DFT results

1. amorphous InGaZnO4 of low density (5.53 g/cm³), O atom (bonded to 1 Ga and 2 Zn at 1.78 to 1.95 Å), defect-free, quenched sample 8: r²SCAN (remark: such values missed their lab check; a learned potential made the glass) oxygen-17 quadrupolar coupling C_Q 5.18 MHz, asymmetry parameter η of the electric field gradient tensor 0.57